First-principles data

We ran HISS+SOC on trigonal La3In2Ga (No. 164) (ε_biax = -0.8% in the (11-20) plane) and found that its calculated electronic band gap is 0.0 eV.
When C6H5ClN2O2 (Pc) is calculated with revPBE0, the calculated electronic band gap is 3.0 eV.
We ran HSE06 hybrid DFT on monoclinic Ge2SnCl7F (No. 8) and found that its calculated electronic band gap is 2.7 eV.
When tetragonal Sr2AlNbO6 (No. 123) (uniaxial [001] strain of -1%) is calculated with DFT-LDA, the calculated electronic band gap is 0.6 eV.
We ran HSE06 hybrid DFT on tetragonal SrTaNiAs2 (No. 119) and found that its calculated electronic band gap is 0.0 eV.
We ran HSE06 hybrid DFT on NaHg2GaO4 (I-42m) and found that its calculated electronic band gap is 1.2 eV.
When monoclinic Sr2FeCuO4 (No. 12) is calculated with HSE06 hybrid DFT, the calculated electronic band gap is 2.6 eV.
When Ag2NiGeSe4 (I-4) (spins alternating (110) planes) is calculated with HSE06 hybrid DFT (remark: doubtful), the calculated electronic band gap is 1.0 eV.
We ran r2SCAN meta-GGA on tetragonal Cs2AgSnBr5Cl (No. 107) and found that its calculated electronic band gap is 0.0 eV.
When Hf3Ru2Ni (I4/mmm) (I4/mmm order with 67% unlike pairs) is calculated with AM05, the calculated electronic band gap is 0.0 eV.
We ran r2SCAN meta-GGA on tetragonal PrNiSi (No. 109) and found that its calculated electronic band gap is 0.0 eV.
When W4SO7 (R3) is calculated with HSE06 hybrid DFT, the calculated electronic band gap is 0.0 eV.
We ran DFT (PBEsol) on FeIn2 (Fddd) (remark: not the ground state) and found that its calculated electronic band gap is 0.0 eV.
When monoclinic MnPt2Co3 (No. 12) (uniaxial [010] strain of -0.75%) is calculated with HSE06 hybrid DFT (remark: doubtful: the cell isn't fully relaxed), the calculated electronic band gap is 0.0 eV.
When tetragonal CdSiN2 (No. 122) (ε_biax = -1.2% in the (001) plane) is calculated with HSE06 hybrid DFT, the calculated electronic band gap is 3.1 eV.
When wurtzite-kesterite Ag2ZnSiS4 (uniaxial [001] strain of +1%) is calculated with HSE06 hybrid DFT, the calculated electronic band gap is 3.0 eV. In the lab, unstrained Ag2ZnSiS4 (Pc) shows an optical gap of 3.28 eV.
We ran mBEEF on tetragonal Ba2Au4Zn3Ga (No. 115) (ε_biax = +3% in the (001) plane) and found that its calculated electronic band gap is 0.0 eV.
When SiTe (Cmc21) (+1.5% uniaxial strain along [001], other dimensions held) is calculated with GLLB-SC, the calculated electronic band gap is 1.0 eV. When unstrained SiTe (amorphous) is measured, the optical gap is 1.24 eV (mobility edge to mobility edge transition, pump-probe reflectivity).
When Zn2SiO4-II is calculated with DFT (PBEsol), the calculated electronic band gap is 2.7 eV. Experiment gives Zn2SiO4 (willemite, R-3) a band gap of 5.4 eV.
When ThS (Fm-3m) is calculated with r2SCAN meta-GGA, the calculated electronic band gap is 0.0 eV. As measured, it has a band gap of 0 eV (a metal, no gap).
When orthorhombic Zr4VMo5Ir2 (No. 38) (under +3.6% shear between [100] and [001]) is calculated with MS1, the calculated electronic band gap is 0.0 eV.
When La2GaTe (P4/mmm) is calculated with r2SCAN meta-GGA, the calculated electronic band gap is 0.0 eV.
We ran MS-PBEl on cubic Zr3As4 (No. 220) (uniaxial [001] strain of -0.8%) and found that its calculated electronic band gap is 0.0 eV.
We ran r2SCAN+rVV10 on monoclinic C6Cl4O2 (No. 14) and found that its calculated electronic band gap is 1.5 eV.